First-principles data

formula	system	theory	shortest Zn-Ru distance [Å]	Bader charge of the Zn solute [e]	expansion normal to the boundary, relative to the clean one [Å]
Zn at the (11-23)[1-100] symmetric tilt grain boundary in hcp Ru	substitutional at Ru site, 3.63 solute atoms/nm²	DFT (r2SCAN)	2.61	0.35	0.00